Calculated properties

a hydrogen-like model (on r2SCAN+rVV10's band mass) predicts that Be replacing Al (BeAl) in AlCuS2 in Pna21 (remark: a hydrogen-like estimate) has an acceptor level position above Ev of 0.23 eV and a depth of the defect's deepest level from the nearer band edge of 0.23 eV.
r2SCAN+rVV10, against HSE06's band edges predicts that Sn replacing Sb (SnSb) in ordered CsSbTe0.5Se1.5 in P-1 has an acceptor level position above Ev of 0.91 eV and a depth of the defect's deepest level from the nearer band edge of 0.91 eV.
a hydrogen-like model (on r2SCAN's band mass) gives Be replacing B (BeB) in B3As2P in Cmc21 (remark: a hydrogen-like estimate) an acceptor level position above Ev of 0.07 eV and a depth of the defect's deepest level from the nearer band edge of 0.07 eV.
a hydrogen-like model (on r2SCAN's band mass) gives Li replacing Mg (LiMg) in WMgN2 in P63/mmc (remark: a hydrogen-like estimate) an acceptor level position above Ev of 0.03 eV and a depth of the defect's deepest level from the nearer band edge of 0.03 eV.
r2SCAN, against HSE06's band edges predicts that B replacing C (BC) in DyCN2F in Cmcm (remark: 4f levels left out) has an acceptor level position above Ev of 0.87 eV and a depth of the defect's deepest level from the nearer band edge of 0.87 eV.
r2SCAN, against HSE06's band edges gives K replacing Ba (KBa) in rocksalt BaSe an acceptor level position above Ev of 0.36 eV, a depth of the defect's deepest level from the nearer band edge of 0.36 eV, an acceptor-related photoluminescence band maximum ħω_max of 2.09 eV and a classical energy barrier to non-radiative capture at the defect of 2.86 eV.